Simulation summary

r2SCAN run on Ti4NiAl7 (0 0 1) surface in Immm, film thickness 6.0 Å finished: surface energy γ = 1.84 J/m2
HISS run on LaZrCu in Cmcm, (001) surface, 12.3 Å film (remark: doubtful: it includes the strain energy of another functional's geometry) finished: surface energy γ = 1.26 J/m2
EAM (force field) run on Ag6Al (0001) surface in R-3, film thickness 11.6 Å finished: surface energy γ = 0.93 J/m2
PBEsol run on RuAl8 (1 0 0) surface in I4/mmm, film thickness 12.6 Å finished: surface energy γ = 1.16 J/m2
LDA run on WRh (1 0 0) surface in Pmma, film thickness 13.2 Å (remark: doubtful: it includes the strain energy of another functional's geometry) finished: surface energy γ = 2.94 J/m2
PBEsol run on HfRhCoGa (1 1 0) surface in F-43m, film thickness 4.3 Å finished: surface energy γ = 1.83 J/m2
PET-OMat-S (machine-learned potential) run on CaNi4Sb2 (0 0 1) surface in P4_2/mnm, film thickness 9.8 Å finished: surface energy γ = 1.19 J/m2
SevenNet-l3i5 (machine-learned potential) run on La6GaSb2 (10-10) surface in P-62m, film thickness 7.4 Å finished: surface energy γ = 0.47 J/m2
SevenNet-0 (machine-learned potential) run on Mg3N2 (10-10) surface in P6_3/mmc, film thickness 6.0 Å finished: surface energy γ = 1.08 J/m2
SevenNet-l3i5 (machine-learned potential) run on SrMg2P2 (11-20) surface in P-3m1, film thickness 10.7 Å finished: surface energy γ = 0.77 J/m2
LAK run on Al2NP (11-20) surface in R3m, film thickness 8.7 Å (remark: doubtful: it includes the strain energy of another functional's geometry) finished: surface energy γ = 0.48 J/m2
PBEsol run on BaHfSe3 (1 1 0) surface in Cmcm, film thickness 10.0 Å finished: surface energy γ = 0.34 J/m2
MACE-MPA-0 (machine-learned potential) run on AlB3P2As2 (11-20) surface in P3m1, film thickness 5.1 Å finished: surface energy γ = 0.63 J/m2
HSE06 run on IrSiTe (0 0 1) surface in P2_1/c, film thickness 11.6 Å (remark: doubtful: it includes the strain energy of another functional's geometry) finished: surface energy γ = 1.24 J/m2
PET-MAD-S 1.6 (machine-learned potential) run on In2Ga3Sb5 (1 0 0) surface in I-4m2, film thickness 8.9 Å finished: surface energy γ = 0.50 J/m2
r2SCAN run on HfPdSb in Pnma, (010) surface, 6.5 Å film finished: surface energy γ = 1.09 J/m2
HSE06 run on LaYCo2 (0 1 0) surface in Amm2, film thickness 8.0 Å (remark: doubtful: it includes the strain energy of another functional's geometry) finished: surface energy γ = 1.03 J/m2
r2SCAN run on TaNbMo2 (1 0 0) surface in Cmm2, film thickness 9.5 Å finished: surface energy γ = 3.24 J/m2
HISS run on CaPtGe (0 0 1) surface in P2_1/c, film thickness 3.5 Å (remark: doubtful: it includes the strain energy of another functional's geometry) finished: surface energy γ = 1.27 J/m2
HSE06 run on Si2C (1 0 0) surface in I-4m2, film thickness 6.5 Å (remark: doubtful: it includes the strain energy of another functional's geometry) finished: surface energy γ = 1.67 J/m2
PBEsol run on Sn5Se6 (0 1 0) surface in C2/m, film thickness 6.1 Å finished: surface energy γ = 0.67 J/m2
PBEsol run on TiNiAg in I4mm, (110) surface, 13.4 Å film finished: surface energy γ = 1.79 J/m2
GAM run on Ag2Cu7 (0 0 1) surface in Immm, film thickness 12.5 Å (remark: doubtful: it includes the strain energy of another functional's geometry) finished: surface energy γ = 0.74 J/m2
PBEsol run on KLiZnTe2 (1 0 0) surface in C2/m, film thickness 6.0 Å finished: surface energy γ = 0.28 J/m2